Relaxed structures from a DFT study of Bi on W's site at the ⟨100⟩ edge dislocation in W (Im-3m)

They can include metastable forms and reference structures, such as a clean host or a free molecule. Learned potentials proposed many of the starting structures, and made any amorphous part.

The defect in the dipole's cell (BiW587), relaxed in PBEsol with the first 378 atoms held:
588
Lattice="33.445 0 0 0.0809 31.2054 2.2307 0 0 8.9226" pbc="T T T"
W 2.45 0.112 2.232
W 5.795 0.27 2.232
W 12.425 0.322 2.232
W 9.115 0.389 2.233
W 30.802 2.045 2.232
W 17.658 2.068 2.232
W 0.664 2.185 2.232
W 3.999 2.333 2.232
W 14.274 2.309 2.232
W 7.396 2.539 2.232
W 10.779 2.627 2.232
W 19.402 4.161 2.232
W 29.096 4.163 2.231
W 16.137 4.323 2.232
W 32.348 4.284 2.231
W 2.171 4.414 2.232
W 12.809 4.541 2.233
W 5.481 4.56 2.232
W 8.957 4.834 2.232
W 21.084 6.326 2.231
W 24.266 6.288 2.231
W 27.449 6.329 2.231
W 17.896 6.437 2.232
W 30.641 6.422 2.231
W 0.392 6.541 2.232
W 14.69 6.59 2.232
W 3.595 6.667 2.232
W 11.393 6.681 2.233
W 6.807 6.814 2.232
W 22.718 8.534 2.231
W 25.854 8.534 2.232
W 19.59 8.608 2.232
W 28.993 8.598 2.231
W 16.487 8.743 2.232
W 32.126 8.707 2.232
W 1.792 8.837 2.232
W 13.454 8.913 2.232
W 4.85 8.987 2.232
W 7.802 9.185 2.233
W 10.563 9.183 2.232
W 21.205 10.814 2.231
W 24.3 10.77 2.231
W 27.401 10.803 2.231
W 18.135 10.932 2.232
W 30.495 10.9 2.231
W 0.12 11.032 2.232
W 15.109 11.109 2.232
W 3.159 11.185 2.232
W 12.132 11.34 2.232
W 6.156 11.366 2.233
W 9.147 11.52 2.232
W 22.769 13.034 2.231
W 25.846 13.027 2.231
W 19.71 13.134 2.232
W 28.918 13.105 2.231
W 31.969 13.237 2.232
W 16.683 13.304 2.232
W 1.557 13.392 2.232
W 13.679 13.516 2.232
W 4.576 13.559 2.232
W 7.603 13.698 2.233
W 10.657 13.694 2.232
W 30.408 15.446 2.232
W 33.437 15.603 2.232
W 15.21 15.702 2.232
W 3.022 15.76 2.233
W 6.063 15.893 2.233
W 9.124 15.944 2.233
W 12.184 15.875 2.233
W 1.46 17.969 2.232
W 4.512 18.101 2.233
W 13.72 18.072 2.232
W 7.584 18.179 2.233
W 10.661 18.172 2.233
W 2.935 20.306 2.233
W 6.028 20.403 2.233
W 9.13 20.437 2.233
W 12.224 20.392 2.233
W 4.436 22.608 2.233
W 7.576 22.673 2.232
W 10.712 22.672 2.233
W 2.789 24.784 2.233
W 5.981 24.877 2.233
W 9.164 24.918 2.233
W 12.345 24.88 2.233
W 4.334 27.044 2.233
W 7.571 27.131 2.233
W 10.794 27.138 2.233
W 2.628 29.161 2.232
W 5.926 29.295 2.233
W 12.462 29.318 2.232
W 9.198 29.371 2.233
W 0.782 0.036 4.463
W 4.119 0.189 4.463
W 14.101 0.205 4.463
W 7.46 0.346 4.463
W 10.766 0.388 4.463
W 32.454 2.115 4.462
W 15.971 2.182 4.463
W 2.324 2.257 4.463
W 5.684 2.424 4.463
W 12.457 2.529 4.462
W 9.075 2.605 4.463
W 21.022 4.102 4.462
W 27.475 4.113 4.462
W 17.77 4.238 4.462
W 30.719 4.221 4.462
W 0.532 4.348 4.462
W 14.488 4.428 4.463
W 3.808 4.481 4.462
W 7.179 4.674 4.463
W 10.594 4.912 4.462
W 22.674 6.297 4.462
W 25.855 6.3 4.462
W 19.489 6.374 4.462
W 29.042 6.37 4.462
W 16.29 6.512 4.463
W 32.237 6.48 4.462
W 1.988 6.603 4.462
W 5.187 6.731 4.463
W 13.061 6.655 4.463
W 8.479 6.904 4.462
W 24.284 8.525 4.462
W 21.151 8.563 4.462
W 27.423 8.559 4.462
W 30.56 8.65 4.462
W 18.032 8.67 4.462
W 0.24 8.77 4.463
W 14.951 8.826 4.463
W 3.329 8.908 4.463
W 11.968 9.009 4.462
W 6.335 9.067 4.464
W 9.197 9.36 4.463
W 22.75 10.782 4.462
W 25.85 10.777 4.462
W 28.95 10.845 4.462
W 19.666 10.865 4.462
W 16.614 11.014 4.463
W 32.033 10.962 4.462
W 1.644 11.107 4.463
W 13.614 11.212 4.463
W 4.661 11.273 4.463
W 7.637 11.475 4.463
W 10.658 11.481 4.463
W 24.307 13.019 4.462
W 21.236 13.073 4.462
W 27.384 13.057 4.462
W 18.192 13.211 4.462
W 30.446 13.166 4.462
W 0.043 13.313 4.463
W 15.179 13.408 4.463
W 3.068 13.475 4.463
W 6.085 13.639 4.463
W 12.176 13.619 4.463
W 9.13 13.722 4.463
W 31.923 15.524 4.463
W 16.715 15.603 4.463
W 1.507 15.683 4.463
W 4.54 15.831 4.463
W 13.7 15.797 4.463
W 7.59 15.933 4.464
W 10.656 15.926 4.463
W 33.387 17.894 4.463
W 2.984 18.04 4.463
W 15.238 17.995 4.463
W 12.194 18.133 4.463
W 6.046 18.15 4.464
W 9.123 18.187 4.464
W 1.396 20.244 4.463
W 13.764 20.341 4.463
W 4.48 20.361 4.463
W 7.579 20.429 4.463
W 10.68 20.424 4.464
W 2.869 22.557 4.463
W 6.007 22.647 4.463
W 12.279 22.643 4.463
W 9.146 22.681 4.463
W 4.387 24.836 4.464
W 7.574 24.906 4.463
W 10.756 24.91 4.463
W 2.711 26.986 4.463
W 5.955 27.093 4.463
W 9.185 27.148 4.463
W 12.408 27.104 4.463
W 0.975 29.091 4.463
W 4.28 29.231 4.463
W 14.113 29.237 4.463
W 7.566 29.345 4.463
W 10.829 29.363 4.463
W 2.45 0.112 6.693
W 5.795 0.27 6.694
W 12.425 0.322 6.694
W 9.115 0.389 6.694
W 30.802 2.045 6.693
W 17.658 2.068 6.693
W 0.664 2.185 6.693
W 3.999 2.333 6.693
W 14.274 2.309 6.694
W 7.396 2.539 6.694
W 10.779 2.627 6.694
W 19.402 4.161 6.693
W 29.096 4.163 6.693
W 16.137 4.323 6.693
W 32.348 4.284 6.693
W 2.171 4.414 6.693
W 12.809 4.541 6.694
W 5.481 4.56 6.694
W 8.957 4.834 6.694
W 21.084 6.326 6.693
W 24.266 6.288 6.693
W 27.449 6.329 6.693
W 17.896 6.437 6.693
W 30.641 6.422 6.693
W 0.392 6.541 6.693
W 14.69 6.59 6.693
W 3.595 6.667 6.693
W 11.393 6.681 6.694
W 6.807 6.814 6.693
W 22.718 8.534 6.693
W 25.854 8.534 6.693
W 19.59 8.608 6.693
W 28.993 8.598 6.693
W 16.487 8.743 6.693
W 32.126 8.707 6.693
W 1.792 8.837 6.693
W 13.454 8.913 6.693
W 4.85 8.987 6.694
W 7.802 9.185 6.694
W 10.563 9.183 6.694
W 21.205 10.814 6.693
W 24.3 10.77 6.692
W 27.401 10.803 6.693
W 18.135 10.932 6.693
W 30.495 10.9 6.693
W 0.12 11.032 6.693
W 15.109 11.109 6.693
W 3.159 11.185 6.693
W 12.132 11.34 6.693
W 6.156 11.366 6.694
W 9.147 11.52 6.694
W 22.769 13.034 6.693
W 25.846 13.027 6.693
W 19.71 13.134 6.693
W 28.918 13.105 6.693
W 31.969 13.237 6.693
W 16.683 13.304 6.693
W 1.557 13.392 6.693
W 13.679 13.516 6.694
W 4.576 13.559 6.694
W 7.603 13.698 6.694
W 10.657 13.694 6.694
W 30.408 15.446 6.693
W 33.437 15.603 6.694
W 15.21 15.702 6.693
W 3.022 15.76 6.694
W 6.063 15.893 6.694
W 9.124 15.944 6.694
W 12.184 15.875 6.694
W 1.46 17.969 6.694
W 4.512 18.101 6.694
W 13.72 18.072 6.694
W 7.584 18.179 6.694
W 10.661 18.172 6.694
W 2.935 20.306 6.694
W 6.028 20.403 6.694
W 9.13 20.437 6.694
W 12.224 20.392 6.694
W 4.436 22.608 6.694
W 7.576 22.673 6.694
W 10.712 22.672 6.694
W 2.789 24.784 6.694
W 5.981 24.877 6.694
W 9.164 24.918 6.694
W 12.345 24.88 6.694
W 4.334 27.044 6.694
W 7.571 27.131 6.694
W 10.794 27.138 6.694
W 2.628 29.161 6.694
W 5.926 29.295 6.694
W 12.462 29.318 6.694
W 9.198 29.371 6.694
W 0.782 0.036 8.924
W 4.119 0.189 8.924
W 14.101 0.205 8.925
W 7.46 0.346 8.925
W 10.766 0.388 8.925
W 32.454 2.115 8.924
W 15.971 2.182 8.924
W 2.324 2.257 8.924
W 5.684 2.424 8.925
W 12.457 2.529 8.924
W 9.075 2.605 8.925
W 21.022 4.102 8.924
W 27.475 4.113 8.924
W 17.77 4.238 8.924
W 30.719 4.221 8.924
W 0.532 4.348 8.924
W 14.488 4.428 8.925
W 3.808 4.481 8.924
W 7.179 4.674 8.924
W 10.594 4.912 8.924
W 22.674 6.297 8.924
W 25.855 6.3 8.924
W 19.489 6.374 8.924
W 29.042 6.37 8.923
W 16.29 6.512 8.924
W 32.237 6.48 8.924
W 1.988 6.603 8.924
W 5.187 6.731 8.925
W 13.061 6.655 8.925
W 8.479 6.904 8.924
W 24.284 8.525 8.924
W 21.151 8.563 8.924
W 27.423 8.559 8.924
W 30.56 8.65 8.924
W 18.032 8.67 8.924
W 0.24 8.77 8.924
W 14.951 8.826 8.924
W 3.329 8.908 8.924
W 11.968 9.009 8.924
W 6.335 9.067 8.925
W 9.196 9.36 8.925
W 22.75 10.782 8.924
W 25.85 10.777 8.924
W 28.95 10.845 8.924
W 19.666 10.865 8.924
W 16.614 11.014 8.925
W 32.033 10.962 8.924
W 1.644 11.107 8.925
W 13.614 11.212 8.924
W 4.661 11.273 8.925
W 7.637 11.475 8.925
W 10.658 11.481 8.925
W 24.307 13.019 8.924
W 21.236 13.073 8.924
W 27.384 13.057 8.924
W 18.192 13.211 8.924
W 30.446 13.166 8.924
W 0.043 13.313 8.925
W 15.179 13.408 8.924
W 3.068 13.475 8.924
W 6.085 13.639 8.925
W 12.176 13.619 8.925
W 9.13 13.722 8.925
W 31.923 15.524 8.924
W 16.715 15.603 8.924
W 1.507 15.683 8.924
W 4.54 15.831 8.924
W 13.7 15.797 8.924
W 7.59 15.933 8.924
W 10.656 15.926 8.924
W 33.387 17.894 8.923
W 2.984 18.04 8.924
W 15.238 17.995 8.924
W 12.194 18.133 8.924
W 6.046 18.15 8.924
W 9.123 18.187 8.924
W 1.396 20.244 8.924
W 13.764 20.341 8.924
W 4.48 20.361 8.924
W 7.579 20.429 8.924
W 10.68 20.424 8.924
W 2.869 22.557 8.924
W 6.007 22.647 8.924
W 12.279 22.643 8.924
W 9.146 22.681 8.924
W 4.387 24.836 8.924
W 7.574 24.906 8.924
W 10.756 24.91 8.924
W 2.711 26.986 8.924
W 5.955 27.093 8.924
W 9.185 27.148 8.924
W 12.408 27.104 8.924
W 0.975 29.091 8.924
W 4.28 29.231 8.924
W 14.113 29.237 8.924
W 7.566 29.345 8.924
W 10.829 29.363 8.924
W 15.817 0.064 2.232
W 24.238 1.842 2.231
W 20.969 1.908 2.232
W 27.505 1.906 2.231
W 22.64 4.073 2.232
W 25.863 4.075 2.232
W 21.248 15.33 2.232
W 24.307 15.26 2.231
W 27.369 15.311 2.231
W 18.22 15.501 2.232
W 22.777 17.51 2.232
W 25.831 17.504 2.232
W 28.858 17.643 2.231
W 19.751 17.683 2.232
W 31.875 17.812 2.232
W 16.747 17.899 2.232
W 24.296 19.68 2.234
W 21.301 19.847 2.229
W 27.284 19.833 2.235
W 30.278 20.015 2.232
W 18.32 20.087 2.232
W 33.313 20.173 2.232
W 15.292 20.273 2.232
W 22.872 21.976 2.231
W 28.604 22.215 2.232
W 19.971 22.273 2.232
W 31.649 22.366 2.233
W 1.308 22.499 2.233
W 16.937 22.457 2.232
W 13.837 22.598 2.233
W 29.863 24.534 2.23
W 18.724 24.608 2.23
W 33.046 24.666 2.234
W 15.532 24.77 2.232
W 20.64 26.65 2.243
W 27.978 26.632 2.236
W 31.266 26.792 2.232
W 1.084 26.924 2.232
W 17.304 26.882 2.233
W 14.03 27.046 2.232
W 25.981 28.627 2.228
W 22.595 28.657 2.238
W 19.162 28.909 2.233
W 29.43 28.868 2.232
W 32.763 29.022 2.232
W 15.775 29.137 2.232
W 24.308 30.824 2.229
W 20.985 30.931 2.233
W 27.62 30.916 2.23
W 17.6 31.148 2.232
W 30.975 31.095 2.231
W 25.673 22.006 2.253
W 21.952 24.413 2.275
W 26.662 24.403 2.255
W 24.158 26.405 2.304
W 22.606 1.858 4.463
W 25.869 1.856 4.463
W 19.313 1.983 4.46
W 29.146 1.97 4.462
W 24.25 4.062 4.462
W 22.775 15.278 4.462
W 25.841 15.27 4.462
W 19.731 15.407 4.462
W 28.891 15.372 4.462
W 24.304 17.481 4.462
W 21.258 17.582 4.462
W 27.347 17.564 4.462
W 30.365 17.727 4.463
W 18.251 17.792 4.463
W 22.787 19.724 4.462
W 25.797 19.734 4.462
W 28.778 19.925 4.463
W 19.815 19.974 4.463
W 31.79 20.098 4.462
W 16.813 20.187 4.463
W 24.241 21.886 4.462
W 21.454 22.141 4.463
W 27.107 22.122 4.463
W 30.107 22.295 4.463
W 18.47 22.367 4.463
W 33.193 22.435 4.463
W 15.394 22.536 4.463
W 24.915 24.384 4.464
W 20.346 24.503 4.462
W 28.225 24.465 4.462
W 31.442 24.601 4.463
W 1.192 24.728 4.463
W 17.139 24.691 4.463
W 13.94 24.834 4.463
W 22.516 26.45 4.462
W 26.256 26.56 4.462
W 29.624 26.72 4.462
W 18.971 26.777 4.462
W 32.899 26.86 4.463
W 15.665 26.97 4.463
W 24.303 28.619 4.462
W 20.905 28.759 4.462
W 27.744 28.777 4.462
W 31.105 28.95 4.462
W 17.464 29.027 4.462
W 25.964 30.849 4.462
W 22.653 30.859 4.462
W 19.308 31.03 4.462
W 29.304 31.012 4.462
W 32.645 31.17 4.463
W 21.951 24.414 6.648
W 24.157 26.405 6.619
W 15.817 0.064 6.694
W 24.239 1.841 6.693
W 20.968 1.909 6.693
W 27.504 1.903 6.693
W 22.64 4.074 6.693
W 25.863 4.074 6.693
W 21.248 15.33 6.693
W 24.308 15.26 6.693
W 27.369 15.311 6.693
W 18.22 15.501 6.693
W 22.776 17.51 6.693
W 25.831 17.504 6.692
W 28.858 17.643 6.693
W 19.751 17.683 6.693
W 31.875 17.813 6.692
W 16.747 17.899 6.693
W 24.296 19.68 6.691
W 21.301 19.847 6.696
W 27.284 19.834 6.69
W 30.278 20.016 6.693
W 18.32 20.087 6.693
W 33.313 20.174 6.693
W 15.293 20.272 6.693
W 22.872 21.976 6.694
W 25.671 22.008 6.671
W 28.603 22.215 6.693
W 19.971 22.273 6.694
W 31.649 22.366 6.693
W 1.308 22.499 6.693
W 16.937 22.457 6.694
W 13.837 22.598 6.693
W 26.661 24.404 6.67
W 29.862 24.534 6.695
W 18.724 24.608 6.696
W 33.046 24.666 6.691
W 15.532 24.77 6.693
W 27.979 26.633 6.688
W 20.64 26.651 6.681
W 31.266 26.792 6.692
W 1.084 26.924 6.693
W 17.304 26.882 6.692
W 14.03 27.046 6.694
W 25.98 28.627 6.695
W 22.595 28.658 6.686
W 19.161 28.91 6.691
W 29.43 28.868 6.693
W 32.763 29.022 6.693
W 15.775 29.137 6.693
W 24.308 30.824 6.696
W 20.986 30.932 6.692
W 27.62 30.916 6.694
W 17.599 31.148 6.692
W 30.975 31.095 6.693
W 22.606 1.859 8.923
W 25.869 1.856 8.923
W 19.312 1.983 8.925
W 29.146 1.97 8.924
W 24.25 4.061 8.923
W 22.774 15.278 8.924
W 25.842 15.27 8.923
W 19.73 15.407 8.924
W 28.892 15.372 8.924
W 24.304 17.48 8.924
W 21.257 17.581 8.923
W 27.35 17.561 8.923
W 30.365 17.73 8.924
W 18.25 17.794 8.924
W 22.79 19.721 8.924
W 25.803 19.717 8.924
W 28.775 19.934 8.924
W 19.818 19.982 8.924
W 31.79 20.097 8.924
W 16.813 20.188 8.924
W 24.293 21.841 8.924
W 21.466 22.149 8.924
W 27.116 22.124 8.924
W 30.12 22.289 8.924
W 18.469 22.366 8.924
W 33.197 22.436 8.924
W 15.393 22.537 8.924
W 20.342 24.5 8.924
Bi 24.322 24.517 8.923
W 28.273 24.453 8.924
W 31.451 24.599 8.924
W 1.195 24.727 8.924
W 17.139 24.693 8.924
W 13.94 24.834 8.924
W 22.294 26.538 8.923
W 26.348 26.508 8.924
W 29.633 26.72 8.924
W 18.968 26.779 8.924
W 32.9 26.858 8.924
W 15.665 26.969 8.924
W 24.301 28.575 8.924
W 20.868 28.786 8.923
W 27.737 28.765 8.923
W 17.465 29.026 8.924
W 31.102 28.95 8.924
W 25.961 30.84 8.923
W 22.654 30.852 8.924
W 19.297 31.039 8.923
W 29.302 31.011 8.924
W 32.645 31.17 8.924
